crystal & system & functional & remark & IR intensity per cell with the field normal to the surface [km/mol] \\
\hline
dimerized Si(100)-(2×1) slab with one Si–NH$_2$ and one Si–H bond per dimer (all Si–NH$_2$ on the same side of the row) & band of the scissor of NH2 bonded to Si (3 modes per cell) at the reacting site before the step N-H* + SiMe3(NMe2) → N-SiMe3* + HNMe2, cell area 1.2 nm² & r²SCAN+rVV10 & not checked against measurements; this method's intensities are noisy on Si and Ge, and weak ones by twofold or more & 37 \\
amorphous SiO$_2$ with 4.1 OH/nm² & band of the antisymmetric Hf-Cl stretch of Cl bonded to Hf (mixed with the torsion of OH bonded to Si; one mode per cell) at the reacting site after the step O-H* + HfCl4 → O-HfCl3* + HCl, cell area 1.5 nm² & r²SCAN+rVV10 & not checked against measurements; one small patch, and a learned potential made the glass; the product may have lower forms; less sure, as it couples to atoms that were held & 0.5 \\